{"formula": "InGaS2", "sg": "R3m", "case": "atomically thin sheet, 1L", "xc": "HSE06@PBE", "calculated E_gap [eV]": 2.7}